{"formula": "amorphous InGaZnO4", "case": "In atom (neighbours O at 2.07, 2.16, 2.18, 2.20 and 2.52 Å; H at 1.86 Å; nearest metal Ga at 3.01 Å; 1.86 Å from the defect) at an O vacancy holding one H (charge -1; as H on metal; the missing O was bonded to 3 In; nearest metals In at 1.9 Å, In at 2.0 Å, In at 2.2 Å, Zn at 3.0 Å and In at 3.1 Å)", "xc": "r²SCAN ΔSCF", "remark": "not checked against measurements; a learned potential made the glass; it may ionize in a larger cell; metals trap two of the electrons, and in HSE06 such forms are almost never as stable as charge +1; without the cell's charged background, about 0.2 eV higher per unit of positive charge", "EB(In 3d) − ⟨EB(In 3d, defect-free film)⟩ [eV]": -0.07}